Relaxed structures from a DFT study of vanadium (V, which isn't a vacancy) on Al's site in LaAlO3 (R-3c)

They can include metastable forms and reference structures, such as a clean host or a free molecule. Learned potentials proposed many of the starting structures, and made any amorphous part.

A periodic cell (Al31La32O96V, net moment 2 μB), relaxed in DD-r2SCAN (22.6% exact exchange):
160
Lattice="0 0 -13.0462 0 -12.3347 4.3487 -10.6821 6.1673 4.3487" pbc="T T T"
O -1.406 -0.642 -11.952
La -2.672 -4.624 -9.783
O -0.161 -4.638 -9.772
O -1.268 -2.19 -9.783
La -5.339 0.003 -9.781
O -2.819 -0.003 -9.781
La -0.017 -0.011 -9.784
Al -5.343 -3.082 -8.695
Al -0.004 -3.089 -8.698
Al -2.674 1.541 -8.695
O -1.419 -8.613 -7.613
O -4.083 -8.34 -7.604
La -5.343 -6.166 -7.607
O -2.513 -6.165 -7.613
La -0.004 -6.162 -7.613
O -4.077 -3.982 -7.615
O -6.748 -3.727 -7.604
O -1.408 -3.724 -7.602
O -5.186 -1.543 -7.604
La -2.676 -1.545 -7.607
O -6.754 0.638 -7.61
O -1.432 0.637 -7.598
O -9.424 0.911 -7.603
O -4.089 0.905 -7.611
O -7.85 3.082 -7.618
La -5.339 3.083 -7.611
O -9.422 5.252 -7.63
Al -0.015 -9.236 -6.535
Al -2.673 -4.626 -6.523
Al -5.342 0 -6.522
Al -0.02 -0.008 -6.508
Al -8.016 4.604 -6.534
O -3.937 -5.535 -5.45
O -9.283 3.694 -5.453
O -1.263 -10.154 -5.434
O -3.933 -9.895 -5.437
O -5.494 -7.715 -5.426
La -2.677 -7.707 -5.437
O -0.172 -7.692 -5.444
O -6.609 -5.273 -5.434
O -1.269 -5.26 -5.427
O -8.16 -3.088 -5.43
La -5.344 -3.084 -5.438
O -2.831 -3.086 -5.432
La -0.002 -3.087 -5.432
O -6.604 -0.9 -5.438
O -1.264 -0.915 -5.436
O -9.27 -0.642 -5.445
O -3.931 -0.639 -5.434
La -8.011 1.535 -5.439
O -5.492 1.538 -5.433
La -2.675 1.543 -5.433
Al -8.015 -1.54 -4.351
Al -5.341 -6.166 -4.349
Al -0.006 -6.163 -4.349
Al -2.672 -1.542 -4.348
Al -5.338 3.079 -4.347
O -2.524 -9.247 -3.264
La -0.013 -9.238 -3.26
O -4.077 -7.061 -3.261
O -6.746 -6.802 -3.253
O -1.407 -6.81 -3.254
O -10.53 -4.626 -3.263
La -8.012 -4.621 -3.268
O -5.174 -4.614 -3.286
La -2.669 -4.626 -3.263
O -6.752 -2.433 -3.263
O -1.413 -2.445 -3.261
O -9.435 -2.168 -3.277
O -4.079 -2.168 -3.259
O -7.866 0.004 -3.264
La -5.341 0.004 -3.264
O -2.512 0.003 -3.264
La 0 0 -3.258
O -9.417 2.191 -3.261
O -4.075 2.176 -3.269
O -6.746 2.437 -3.254
O -10.534 4.624 -3.268
La -8.017 4.594 -3.254
Al -2.672 -7.709 -2.173
Al -5.324 -3.075 -2.187
Al -0.002 -3.083 -2.173
Al -8.013 1.542 -2.173
Al -2.671 1.542 -2.173
O -0.17 -10.804 -1.061
O -3.937 -8.608 -1.093
O -6.604 -8.36 -1.081
O -1.266 -8.357 -1.086
O -8.202 -6.233 -1.109
La -5.331 -6.181 -1.087
O -2.82 -6.171 -1.083
La -0.005 -6.166 -1.085
O -6.546 -3.985 -1.131
O -1.255 -3.988 -1.084
O -9.3 -3.664 -1.119
O -3.912 -3.72 -1.097
La -8.009 -1.51 -1.093
O -5.492 -1.54 -1.078
La -2.668 -1.538 -1.089
O -0.158 -1.541 -1.091
O -9.28 0.647 -1.092
O -3.936 0.64 -1.094
O -6.609 0.893 -1.086
O -8.16 3.08 -1.083
La -5.34 3.079 -1.082
Al -0.003 -9.252 0.003
V -8.013 -4.625 0.001
Al -2.67 -4.624 0
Al -5.34 0.006 0.003
Al -0.001 -0.002 0
Al -8.011 4.624 0.005
O -1.407 -9.883 1.104
O -5.172 -7.726 1.097
La -2.666 -7.711 1.09
O -6.725 -5.587 1.121
O -1.411 -5.523 1.09
O -9.48 -5.266 1.133
O -4.08 -5.264 1.088
La -5.327 -3.073 1.089
O -2.525 -3.08 1.086
La -0.005 -3.086 1.085
O -7.824 -3.018 1.11
O -9.422 -0.891 1.083
O -4.076 -0.893 1.087
O -6.743 -0.61 1.107
O -10.534 1.545 1.087
La -8.014 1.549 1.093
La -2.672 1.54 1.088
O -5.182 1.554 1.077
O -6.756 3.726 1.098
O -9.422 3.984 1.091
Al -5.328 -6.182 2.188
Al -0.002 -6.168 2.175
Al -8.01 -1.521 2.187
Al -2.672 -1.542 2.175
Al -5.342 3.084 2.176
O -1.267 -11.436 3.268
O -2.831 -9.253 3.267
La 0 -9.252 3.26
O -6.591 -7.083 3.279
O -1.261 -7.078 3.257
O -9.274 -6.817 3.265
O -3.925 -6.805 3.267
La -8.014 -4.63 3.27
O -5.495 -4.624 3.265
O -9.28 -2.448 3.255
O -3.937 -2.441 3.256
O -6.604 -2.168 3.283
O -8.176 0.002 3.271
O -6.602 2.173 3.257
O -9.272 2.446 3.264
La -8.013 4.627 3.262
Al -2.672 -7.709 4.35
Al -8.013 1.542 4.35
O -7.866 -6.163 5.432
O -9.417 -3.977 5.436
O -10.532 -1.536 5.428
La -8.013 -1.543 5.437
Al -8.013 -4.625 6.524
O -9.277 -5.524 7.606

A periodic cell (Al31La32O96V, charge +2), relaxed in r2SCAN:
160
Lattice="0 0 -13.1111 0 -12.3986 4.3704 -10.7375 6.1993 4.3704" pbc="T T T"
O -1.412 -0.649 -12.014
La -0.066 -0.031 -9.857
O -1.263 -7.106 -9.831
La -2.671 -4.65 -9.823
O -0.143 -4.648 -9.829
O -1.271 -2.203 -9.835
La -5.365 0.007 -9.826
O -2.814 0 -9.834
O -6.632 2.192 -9.832
Al -2.682 1.549 -8.74
O -1.427 -8.66 -7.651
La -0.004 -6.192 -7.655
O -4.103 -4.01 -7.658
O -4.101 0.898 -7.656
La -5.363 3.088 -7.657
La -5.363 -6.204 -7.638
O -2.53 -6.201 -7.643
O -1.411 -3.741 -7.643
O -5.224 -1.556 -7.646
La -2.695 -1.554 -7.641
La -8.053 -1.542 -7.638
O -6.789 0.638 -7.647
O -1.405 0.647 -7.647
O -7.896 3.093 -7.649
O -9.466 5.298 -7.636
Al -0.027 -9.285 -6.576
Al -2.685 -4.649 -6.555
Al -5.369 0 -6.555
Al -8.052 4.619 -6.576
Al -0.026 -0.016 -6.534
O -3.943 -9.946 -5.469
O -0.14 -7.758 -5.465
O -5.522 -7.75 -5.454
La -2.693 -7.742 -5.47
O -3.957 -5.551 -5.46
O -9.318 -5.549 -5.455
O -6.64 -5.293 -5.458
O -1.27 -5.298 -5.456
O -8.2 -3.102 -5.46
La -5.362 -3.096 -5.472
O -2.839 -3.099 -5.466
La -0.008 -3.111 -5.453
O -1.267 -0.913 -5.457
O -9.318 -0.649 -5.462
O -3.949 -0.638 -5.464
La -8.056 1.539 -5.47
O -5.52 1.561 -5.472
La -2.693 1.55 -5.456
O -9.316 3.761 -5.46
O -1.242 -10.201 -5.448
O -6.632 -0.905 -5.45
Al -10.736 -6.199 -4.367
Al -5.371 -6.198 -4.367
Al 0 -6.202 -4.37
Al -8.054 -1.552 -4.367
Al -2.685 -1.55 -4.37
Al -10.736 3.102 -4.37
La -8.054 -4.649 -3.351
O -2.547 -9.302 -3.273
La -0.06 -9.258 -3.253
O -4.104 -7.098 -3.271
O -1.41 -6.864 -3.281
O -6.795 -6.832 -3.259
O -10.573 -4.652 -3.254
O -5.228 -4.648 -3.263
La -2.677 -4.65 -3.284
O -6.796 -2.469 -3.256
O -1.421 -2.461 -3.276
O -9.47 -2.204 -3.268
O -4.103 -2.187 -3.283
O -7.91 -0.006 -3.269
La -5.362 0.012 -3.287
O -2.531 0 -3.274
La -0.008 -0.003 -3.268
O -9.461 2.21 -3.278
O -4.099 2.198 -3.284
O -6.781 2.444 -3.278
La -8.06 4.577 -3.253
O -10.577 4.669 -3.287
Al -2.685 -7.749 -2.185
Al -5.344 -3.083 -2.206
Al -0.001 -3.099 -2.185
Al -8.054 1.55 -2.185
Al -2.685 1.55 -2.185
O -0.142 -10.85 -1.107
O -3.96 -8.634 -1.089
O -6.648 -8.372 -1.081
O -1.266 -8.4 -1.099
O -8.219 -6.166 -1.075
La -5.31 -6.24 -1.116
O -2.823 -6.196 -1.097
La -0.007 -6.187 -1.083
O -6.654 -4.032 -1.07
O -1.269 -3.997 -1.084
O -9.285 -3.744 -1.072
O -3.965 -3.746 -1.092
O -5.53 -1.57 -1.083
La -8.048 -1.478 -1.116
La -2.675 -1.546 -1.099
O -0.146 -1.544 -1.094
O -3.959 0.641 -1.097
O -9.326 0.655 -1.092
O -6.647 0.89 -1.091
O -8.197 3.106 -1.101
La -5.366 3.093 -1.085
Al -5.37 -9.296 0
Al 0.001 -9.3 -0.002
V -8.054 -4.649 0
Al -2.688 -4.648 0.001
Al -5.372 -0.002 0
O -1.413 -9.947 1.09
La -2.677 -7.756 1.1
O -5.23 -7.74 1.096
O -6.823 -5.555 1.073
O -1.427 -5.552 1.1
O -9.453 -5.267 1.071
O -4.128 -5.297 1.079
O -7.888 -3.132 1.076
La -5.304 -3.069 1.117
O -2.556 -3.1 1.094
La -0.005 -3.106 1.086
O -9.459 -0.927 1.082
O -4.098 -0.896 1.095
O -6.792 -0.661 1.091
O -10.588 1.539 1.102
O -5.227 1.549 1.089
La -8.052 1.561 1.1
La -2.699 1.55 1.084
O -6.789 3.749 1.093
O -9.475 4.005 1.08
Al -5.342 -6.213 2.207
Al 0 -6.199 2.186
Al -8.055 -1.52 2.207
Al -2.685 -1.55 2.186
Al -5.37 3.1 2.185
O -1.267 -11.488 3.289
O -2.84 -9.298 3.274
La -0.007 -9.294 3.269
O -6.637 -7.094 3.268
O -9.312 -6.83 3.257
O -3.943 -6.838 3.282
O -5.534 -4.647 3.255
O -9.313 -2.467 3.26
O -3.958 -2.45 3.274
O -6.642 -2.198 3.266
O -8.211 0.007 3.279
O -9.319 2.461 3.278
La -8.054 4.642 3.269
La -8.054 -4.649 3.352
Al -8.053 -7.747 4.368
Al -2.685 -7.749 4.371
Al -5.371 -3.1 4.368
Al -8.054 1.55 4.371
O -4.107 -8.392 5.462
O -7.907 -6.197 5.461
O -9.467 -4.006 5.459
O -6.79 -3.75 5.456
O -10.586 -1.549 5.455
O -9.475 0.908 5.463
Al -8.054 -4.649 6.556

A periodic cell (Al31La32O96V, charge +1, net moment 1 μB), relaxed in r2SCAN:
160
Lattice="0 0 -13.1111 0 -12.3986 4.3704 -10.7375 6.1993 4.3704" pbc="T T T"
O -2.833 0.013 -9.852
La -0.04 -0.017 -9.862
O -1.27 -7.098 -9.832
La -2.678 -4.649 -9.826
O -0.163 -4.641 -9.845
O -1.274 -2.183 -9.818
La -5.365 0.009 -9.827
Al -5.366 -3.096 -8.733
O -1.422 -8.676 -7.672
La -0.003 -6.194 -7.653
O -4.094 -4.023 -7.668
O -6.779 0.621 -7.666
O -1.396 0.633 -7.671
La -5.365 3.09 -7.653
O -9.469 5.264 -7.682
La -5.364 -6.203 -7.642
O -2.519 -6.211 -7.623
O -1.407 -3.744 -7.642
O -5.2 -1.568 -7.617
La -2.687 -1.551 -7.644
La -8.054 -1.545 -7.641
O -4.09 0.892 -7.65
O -7.882 3.078 -7.632
Al -0.021 -9.285 -6.571
Al -2.686 -4.644 -6.552
Al -5.365 -0.002 -6.552
Al -8.056 4.626 -6.572
Al -0.015 -0.01 -6.543
O -1.267 -10.19 -5.461
O -5.529 -7.737 -5.477
La -2.695 -7.742 -5.468
O -0.176 -7.722 -5.491
O -3.962 -5.54 -5.456
O -8.214 -3.091 -5.476
La -5.369 -3.099 -5.465
O -2.854 -3.081 -5.484
La -0.002 -3.104 -5.459
O -1.269 -0.9 -5.462
La -8.054 1.543 -5.468
O -5.53 1.564 -5.486
La -2.686 1.551 -5.46
O -9.325 3.745 -5.472
O -3.956 -9.931 -5.447
O -6.647 -5.28 -5.44
O -1.28 -5.266 -5.435
O -6.636 -0.901 -5.45
O -9.322 -0.63 -5.45
O -3.952 -0.621 -5.44
Al -2.681 -10.848 -4.372
Al -5.373 -6.2 -4.365
Al -0.006 -6.192 -4.371
Al -8.057 -1.553 -4.366
Al -2.685 -1.55 -4.37
Al -10.735 3.101 -4.372
Al -5.364 3.093 -4.369
O -2.528 -9.311 -3.259
La -0.036 -9.26 -3.271
O -4.099 -7.117 -3.289
O -6.786 -6.853 -3.272
O -1.411 -6.861 -3.277
O -10.575 -4.667 -3.255
La -8.066 -4.659 -3.321
La -2.684 -4.651 -3.28
O -6.795 -2.486 -3.274
O -1.418 -2.479 -3.3
O -9.478 -2.201 -3.284
O -4.101 -2.2 -3.278
O -7.899 -0.017 -3.254
La -5.368 0.004 -3.281
O -2.516 -0.019 -3.256
La -0.001 -0.001 -3.275
O -9.458 2.189 -3.297
O -4.091 2.167 -3.305
O -6.775 2.435 -3.277
La -8.046 4.603 -3.271
O -10.561 4.655 -3.272
O -5.22 -4.664 -3.243
Al -2.685 -7.749 -2.185
Al -5.355 -3.089 -2.197
Al -0.005 -3.097 -2.188
Al -8.054 1.55 -2.185
Al -2.684 1.545 -2.188
O -0.15 -10.834 -1.127
O -3.959 -8.638 -1.092
O -6.643 -8.375 -1.067
O -1.271 -8.381 -1.081
O -8.248 -6.202 -1.14
La -5.334 -6.238 -1.098
O -2.842 -6.187 -1.11
La -0.006 -6.189 -1.087
O -6.658 -4.016 -1.074
O -1.28 -3.991 -1.09
O -9.34 -3.683 -1.077
O -3.974 -3.732 -1.069
O -5.546 -1.555 -1.097
La -8.062 -1.503 -1.099
La -2.683 -1.549 -1.096
O -0.17 -1.532 -1.123
O -3.963 0.645 -1.098
O -9.332 0.665 -1.093
O -6.65 0.911 -1.073
O -8.208 3.117 -1.116
La -5.367 3.094 -1.087
V -8.054 -4.649 0
Al -2.689 -4.65 0.003
Al -5.373 -0.001 0.003
Al -0.004 -0.004 -0.007
O -1.408 -9.958 1.086
O -5.194 -7.776 1.121
La -2.675 -7.756 1.099
O -6.768 -5.616 1.078
O -1.414 -5.567 1.077
O -9.449 -5.283 1.074
O -4.104 -5.308 1.091
O -7.86 -3.097 1.14
La -5.33 -3.083 1.122
O -2.537 -3.113 1.112
La -0.005 -3.108 1.087
O -9.464 -0.923 1.068
O -4.096 -0.916 1.078
O -1.412 -0.658 1.093
O -6.782 -0.645 1.103
O -10.578 1.536 1.116
O -5.208 1.541 1.105
La -2.692 1.549 1.086
La -8.053 1.557 1.098
O -6.786 3.73 1.08
O -9.471 4.001 1.08
Al -5.349 -6.213 2.201
Al 0 -6.199 2.186
Al -8.051 -1.526 2.202
Al -2.685 -1.55 2.186
Al -5.37 3.1 2.185
O -1.276 -11.475 3.299
O -2.851 -9.287 3.254
La -0.006 -9.295 3.272
O -6.63 -7.098 3.284
O -9.312 -6.813 3.275
O -3.948 -6.822 3.303
La -8.042 -4.639 3.322
O -5.533 -4.632 3.256
O -9.321 -2.445 3.273
O -3.958 -2.442 3.278
O -6.639 -2.164 3.312
O -8.225 0.021 3.262
O -6.64 2.2 3.277
O -9.328 2.479 3.296
La -8.054 4.645 3.271
Al -8.05 -7.746 4.367
Al -2.685 -7.749 4.371
Al -10.734 -3.099 4.366
Al -8.054 1.55 4.371
O -9.461 -4.019 5.441
O -4.1 -8.4 5.462
O -7.893 -6.208 5.477
O -6.781 -3.755 5.464
O -10.579 -1.562 5.477
O -9.468 0.9 5.464
Al -8.054 -4.649 6.556
O -9.326 -5.544 7.648

A periodic cell (Al31La32O96V, net moment 2 μB), relaxed in r2SCAN:
160
Lattice="0 0 -13.1111 0 -12.3986 4.3704 -10.7375 6.1993 4.3704" pbc="T T T"
O -1.419 -0.637 -12.012
Al -5.369 3.101 -10.925
O -0.174 -4.662 -9.822
O -1.268 -2.192 -9.832
La -5.365 0.003 -9.83
O -2.844 -0.002 -9.831
La -0.012 -0.01 -9.832
Al -0.003 -3.106 -8.742
Al -2.686 1.549 -8.739
O -1.432 -8.67 -7.652
O -2.513 -6.198 -7.65
La -0.003 -6.194 -7.652
O -4.104 -4.015 -7.655
O -4.115 0.919 -7.651
O -7.877 3.097 -7.656
O -9.475 5.268 -7.669
O -4.11 -8.373 -7.643
La -5.371 -6.198 -7.646
O -6.788 -3.737 -7.643
O -1.421 -3.733 -7.64
O -5.201 -1.552 -7.641
La -2.689 -1.554 -7.646
O -6.795 0.63 -7.649
O -1.444 0.629 -7.636
O -9.479 0.926 -7.642
Al -0.016 -9.284 -6.568
Al -2.686 -4.65 -6.556
Al -5.369 -0.001 -6.555
Al -8.057 4.626 -6.568
Al -0.02 -0.01 -6.54
O -1.26 -10.216 -5.46
O -3.945 -9.936 -5.465
O -5.534 -7.755 -5.454
La -2.691 -7.746 -5.464
O -0.183 -7.732 -5.473
O -3.951 -5.573 -5.477
O -6.636 -5.291 -5.462
O -1.27 -5.276 -5.454
O -8.212 -3.103 -5.458
La -5.372 -3.101 -5.465
O -2.858 -3.101 -5.46
La -0.002 -3.104 -5.459
O -6.631 -0.915 -5.464
O -1.264 -0.93 -5.463
O -9.311 -0.635 -5.472
O -3.944 -0.63 -5.462
La -8.052 1.541 -5.467
O -5.531 1.547 -5.462
La -2.688 1.551 -5.461
O -9.324 3.703 -5.481
Al -5.368 -6.198 -4.371
Al -0.005 -6.194 -4.371
Al -8.055 -1.548 -4.373
Al -2.685 -1.55 -4.37
Al -5.365 3.095 -4.369
La -5.365 -9.3 -3.279
O -2.524 -9.296 -3.28
La -0.008 -9.286 -3.278
O -4.104 -7.109 -3.278
O -6.787 -6.828 -3.269
O -1.42 -6.836 -3.271
O -10.571 -4.652 -3.276
La -2.682 -4.651 -3.279
La -8.052 -4.645 -3.278
O -5.19 -4.639 -3.301
O -6.793 -2.457 -3.279
O -1.426 -2.469 -3.278
O -9.489 -2.171 -3.293
O -4.107 -2.169 -3.277
O -7.895 0.003 -3.279
La -5.369 0.004 -3.281
O -2.512 0.002 -3.279
O -9.471 2.192 -3.278
O -4.101 2.176 -3.286
O -6.786 2.458 -3.272
O -10.577 4.648 -3.285
La -8.058 4.617 -3.272
Al -2.685 -7.749 -2.185
Al -5.35 -3.09 -2.199
Al -0.001 -3.099 -2.185
Al -8.054 1.55 -2.185
Al -2.684 1.55 -2.184
O -0.181 -10.859 -1.068
O -3.951 -8.662 -1.098
O -6.632 -8.393 -1.087
O -1.266 -8.389 -1.092
O -8.255 -6.267 -1.113
La -5.362 -6.212 -1.091
O -2.846 -6.202 -1.09
La -0.006 -6.198 -1.09
O -6.576 -4.014 -1.134
O -1.255 -4.018 -1.089
O -9.339 -3.671 -1.121
O -3.926 -3.728 -1.104
La -8.05 -1.517 -1.097
O -5.531 -1.548 -1.084
La -2.681 -1.546 -1.094
O -0.17 -1.547 -1.099
O -9.322 0.642 -1.098
O -3.949 0.634 -1.1
O -6.637 0.908 -1.092
O -8.213 3.097 -1.09
La -5.367 3.094 -1.088
Al -0.002 -9.3 0.002
V -8.054 -4.649 0
Al -2.684 -4.648 -0.001
Al -5.367 0.006 0.002
Al 0 -0.002 0
Al -8.052 4.648 0.003
O -1.419 -9.925 1.108
O -5.187 -7.766 1.103
La -2.68 -7.752 1.095
O -6.768 -5.628 1.122
O -1.425 -5.562 1.095
O -9.532 -5.286 1.135
O -4.11 -5.282 1.09
La -5.358 -3.089 1.092
O -2.527 -3.098 1.091
La -0.005 -3.102 1.09
O -7.853 -3.032 1.113
O -9.476 -0.905 1.088
O -4.103 -0.908 1.092
O -6.784 -0.603 1.112
La -2.685 1.547 1.093
O -10.576 1.553 1.093
La -8.056 1.558 1.098
O -5.197 1.563 1.082
O -6.796 3.735 1.103
O -9.477 4.014 1.094
Al -5.355 -6.214 2.199
Al -0.001 -6.2 2.185
Al -8.051 -1.526 2.199
Al -2.685 -1.55 2.186
O -1.266 -11.483 3.285
O -2.857 -9.3 3.281
O -6.619 -7.128 3.294
O -1.26 -7.126 3.274
O -9.315 -6.842 3.28
O -3.938 -6.828 3.282
La -8.056 -4.654 3.279
O -5.536 -4.647 3.277
La -2.686 -4.647 3.279
O -9.321 -2.471 3.27
O -3.952 -2.463 3.273
O -6.632 -2.168 3.299
O -8.231 0.003 3.287
O -6.629 2.174 3.273
O -9.313 2.47 3.279
Al -2.685 -7.749 4.371
Al -5.371 -3.098 4.371
Al -8.054 1.55 4.371
La -10.736 -6.198 5.466
O -7.895 -6.196 5.459
O -9.471 -4.008 5.462
La -8.054 -1.552 5.464
O -10.574 -1.544 5.455
Al -8.054 -4.649 6.556
La -8.054 -7.746 7.648
O -9.319 -5.562 7.644
La -10.736 -3.101 7.647
